Computed values

At the optB88-vdW//rev-vdW-DF2 level, the reaction NH3* → NH2* + H* on Ru(0001) precovered with 1.9 (EtCp) per nm² (1.59 nm² cell) (remark: not checked against measurements) shows a reaction energy (each species adsorbed separately) of -0.28 eV.
According to DD-r2SCAN, a defect pair of hydrogen at an interstitial site and interstitial oxygen in baddeleyite (zirconium oxide) (in its lowest form at each charge) (remark: not checked against measurements) has a transition level above valence band (+1/-1) of 2.40 eV, a pressure coefficient of the transition level's height above the valence band (+1/-1) of 11 meV/GPa and a pressure coefficient of the transition level's depth below the conduction band (+1/-1) of -9 meV/GPa.
According to scalar-relativistic Hartree-Fock, a pair of neutral Cr and W atoms in vacuum (lowest electronic state found, head-on collision, by centre-of-mass energy) (remark: not checked against measurements) has a distance of closest approach (at 300 eV) of 0.841 Å, a distance of closest approach (at 1000 eV) of 0.631 Å and a distance of closest approach (at 3000 eV) of 0.4545 Å.
At the one-shot HSE06 on r2SCAN+rVV10 orbitals and geometries level, a (11$\bar{2}$0) slab in vacuum with 8 cation layers cleaved from bulk wurtzite GaN (space group P6_3mc) (bare) (remark: not checked against measurements; the k-mesh can miss a band edge) shows an ionisation energy (mean of both faces) of 6.66 eV, an electron affinity (mean of both faces) of 3.63 eV and a calculated band gap (counting any surface states) of 3.03 eV.
At the CCSD(T)//ωB97X-D3(BJ) level, the gas-phase dissociation SbCl2(OMe) → SbCl2 + OCH3 (remark: not checked against measurements) shows a bond dissociation energy at 0 K of 3.22 eV.
According to r2SCAN+rVV10, an O vacancy in the near-interface region of crystalline monoclinic HfO$_{2}$(001) on amorphous SiO$_{2}$ (2.2 Å into the amorphous SiO2 from interface 1, total charge 0, reaction: among the atoms of Si-Si + a free H atom, a step that breaks Si-Si and Si-O and forms Si-H) (remark: one path at one site in one model; the start is hardly a minimum; not checked against measurements) has an energy of the initial state relative to the neutral site alone and a free H atom of -0.13 eV.
According to r2SCAN+rVV10 + harmonic transition-state theory on rescaled rev-vdW-DF2 geometries and vibrations, inward migration of atomic carbon at the (110) surface of niobium (1.6 C atoms/nm², from its most stable site up to 2.15 Å deep to that 2.15 to 4.3 Å deep) has a log10 of the rate constant in s⁻¹ (200 °C) of -5.5, a log10 of the rate constant in s⁻¹ (300 °C) of -2.2 and a log10 of the rate constant in s⁻¹ (400 °C) of 0.1.
At the rev-vdW-DF2 level, adsorbed CO on the Hf/N-terminated (100) surface of HfN (1.03 nm² cell) shows a work function (7.8 per nm²) of 4.70 eV, a mean Bader charge per adsorbate (7.8 per nm²) of -0.31 e, a work function (9.7 per nm²) of 4.93 eV, a mean Bader charge per adsorbate (9.7 per nm²) of -0.30 e, a work function (10.7 per nm²) of 5.21 eV and a mean Bader charge per adsorbate (10.7 per nm²) of -0.31 e.
According to r2SCAN+rVV10, the reaction OH* + nPrCOOH → C4H7O2* + H2O (nPrCOOH = butanoic acid) on amorphous Al$_{2}$O$_{3}$ surface with an OH density of 7.2 nm⁻² (1.11 nm² cell) (remark: not checked against measurements; one patch of a glass that a learned potential made; other bonds change too; the slab has a lower form) has a reaction energy (from the separated reactants to the separated products) of -0.76 eV and a desorption energy of the gaseous product of 0.38 eV.
According to transition-state theory on ωB97M-V//PBE0-D3(BJ), the gas-phase reaction W(OMe)6 + H2O → W(OH)(OMe)5 + MeOH (remark: not checked against measurements; the barrier from the reactants' complex may be much higher) has a log10 of the rate per molecule in s⁻¹ under 100 Pa of the co-reactant (200 °C) of -5.7, a log10 of the rate per molecule in s⁻¹ under 100 Pa of the co-reactant (300 °C) of -4.5 and a log10 of the rate per molecule in s⁻¹ under 100 Pa of the co-reactant (400 °C) of -3.6.
At the rev-vdW-DF2//r2SCAN+rVV10 level, SiH$_{4}$ on 4H-polytype SiC(0001) whose top Si atoms each carry one OH (coverage 1.02 per nm², intact) (remark: not checked against measurements; an idealized termination) shows an adsorption energy (negative if bound) of -0.18 eV.
According to rev-vdW-DF2, Al(acac)Cl adsorbed on Al/Ni-terminated NiAl(110) (acac: acetylacetonate) has a shortest bond from adsorbate Al to surface Ni of 2.32 Å, a shortest bond from adsorbate Al to surface Al of 3.09 Å, a longest C-C bond length within the adsorbate of 1.49 Å, a Al-O bond length within the adsorbate of 1.83 Å, a longest C-O bond length within the adsorbate of 1.30 Å and a Al-Cl bond length within the adsorbate of 2.20 Å.
At the HSE06 on r2SCAN geometries level, an In atom (bonded to 4 O; to 5 O without the defect; 3.95 Å from the defect) at interstitial H (charge -1; as H on metal; nearest metals Zn at 1.6 Å, In at 2.1 Å, Zn at 2.5 Å, Ga at 2.5 Å and Zn at 3.2 Å) in amorphous In-Ga-Zn oxide (In:Ga:Zn = 2:1:2) (remark: such values missed their lab check, which had only other elements; a learned potential made the glass; usually not the lowest form at this charge; includes a lasting rearrangement of the glass) shows a quadrupole coupling C_Q of ¹¹⁵In of 281 MHz.
According to a collision-limit estimate on ωB97M(2)//PBE0-D3(BJ), the gas-phase reaction [GaH2Cl]2 → 2 GaH2Cl (remark: not checked against measurements) has a log10 of an upper bound on the high-pressure rate constant in s⁻¹ (200 °C) of 5.9, a log10 of an upper bound on the high-pressure rate constant in s⁻¹ (300 °C) of 8.0 and a log10 of an upper bound on the high-pressure rate constant in s⁻¹ (400 °C) of 9.4.
At the PBE0-D3(BJ)/SMD//B3LYP-D4 level, the aqueous cleavage of the Si-O bond of Si(OH)2F-OSiH3 (a cluster model of SiO2) by HF with acetic acid (3 further explicit waters, etchant at 1 mol/L, its parts already together, associative path) (remark: this method missed its lab check) shows a Gibbs energy of the reactant complex relative to the separated reactants (25 °C) of 14.4 kJ/mol, a Gibbs energy of the first transition state relative to the separated reactants (Si-F forms, 25 °C) of 42.1 kJ/mol, a Gibbs energy of the first intermediate relative to the separated reactants (adduct, 25 °C) of 16.5 kJ/mol, a Gibbs energy of the second transition state relative to the separated reactants (H transfer, 25 °C) of 29.6 kJ/mol, a Gibbs energy of the second intermediate relative to the separated reactants (adduct, 25 °C) of 32.1 kJ/mol and a Gibbs energy of the third transition state relative to the separated reactants (Si-O breaks, 25 °C) of 37.1 kJ/mol.
At the r²SCAN level, an O atom (bonded to 1 In, 1 Ga and 2 Zn at 2.06 to 2.14 Å) in a-InGaZnO (In:Ga:Zn = 1:1:2) (defect-free, quenched sample 3) (remark: such values missed their lab check; a learned potential made the glass) shows a quadrupole coupling C_Q of ¹⁷O of 1.68 MHz and a field-gradient asymmetry η of 0.65.
According to r2SCAN-D4//ωB97X-D3(BJ), the gas-phase dissociative ionization e⁻ + Si(iBu)Cl3 → SiCl3 + iBu⁺ (rearranged) + 2 e⁻ (remark: not checked against measurements) has a thermochemical threshold energy at 0 K of 10.00 eV.
According to ωB97M-V/SMD//B3LYP-D4, the third intermediate in the aqueous cleavage of the Si-O bond of SiF3-OSi(OH)3 (a cluster model of SiO2) by F⁻ with NH4⁺ (3 further explicit waters, etchant at 1 mol/L, its parts already together, associative path; at this point: adduct) has a Si-O Wiberg bond order (bond to the leaving group) of 0.47, an intrinsic atomic orbital charge on the central Si of 1.95 e and an intrinsic atomic orbital charge on the leaving O of -0.98 e.
At the r²SCAN level, interstitial H at the (211) twin boundary in θ-CuAl2 (2.71 solute atoms per nm²) (remark: may include another fault beside the boundary) shows a shortest H-Al distance of 1.77 Å and an expansion normal to the boundary, relative to the clean one of 0.05 Å.
At the harmonic transition-state theory on rev-vdW-DF2 level, the reaction acac* → CH3C(O)CHC(CH2)O* + H* on Si-terminated MnP-type RhSi(011) (axes b < a < c) (acac: acetylacetonate) (remark: this method missed its lab check on barriers) shows a log10 of the forward rate constant in s⁻¹ (200 °C) of 9.2, a log10 of the forward rate constant in s⁻¹ (300 °C) of 10.0, a log10 of the forward rate constant in s⁻¹ (400 °C) of 10.5 and a log10 of the backward rate constant in s⁻¹ (300 °C, per site at unit coverages) of 6.8.
According to r2SCAN+rVV10, a Nb atom (in Cl2Nb; bonded to 2 Cl, and to 3 Si of the surface) of reacted NbCl5 (split into Cl2Nb (on Si) and 3 × Cl (on Si)) on bare Si(100), with buckled dimers (p(2×2)) (coverage 0.85 per nm²) (remark: other products may be lower) has a bond length Nb-Cl of 2.26 Å, a shortest bond length Nb-Si (to the surface) of 2.54 Å, a longest bond length Nb-Si (to the surface) of 2.61 Å and a height above the adsorbate-free surface's top heavy atom of 1.0 Å.
According to rev-vdW-DF2, NH3 adsorbed on Rh(111) precovered with 7.0 Cl per nm² (1.01 nm² cell) has a net Bader charge on the adsorbate of 0.23 e, a work function change on adsorption of -0.08 eV and a highest harmonic wavenumber of the adsorbate of 3270 cm-1.
At the RPBE-D3//r2SCAN+rVV10 level, SiHMe3 adsorbed on Ge(100)-(2×1), with one Cl on each dimer atom (coverage 0.78 per nm², intact) (remark: not checked against measurements) shows an adsorption energy (negative if bound) of -0.27 eV.
According to r²SCAN, an O atom (bonded to 1 In, 1 Ga and 2 Zn; 2.91 Å from the defect) at an O vacancy holding two H (charge +2; as one H on metal and a hydroxyl; the missing O was bonded to 1 In, 1 Ga and 1 Zn; nearest metals In at 2.0 Å, Ga at 2.0 Å, Zn at 2.5 Å, Zn at 2.9 Å and Ga at 2.9 Å) in a-InGaZnO$_{4}$ model prepared by cooling at 3 K/ps (remark: not checked against measurements; a learned potential made the glass; without the cell's charged background, about 0.2 eV higher per unit of positive charge; with the core hole its sign may differ) has an initial-state O 1s binding-energy shift (relative to its element's mean in the defect-free film) of 0.41 eV and an initial-state O 1s binding-energy shift (relative to the same atom without the defect) of 0.08 eV.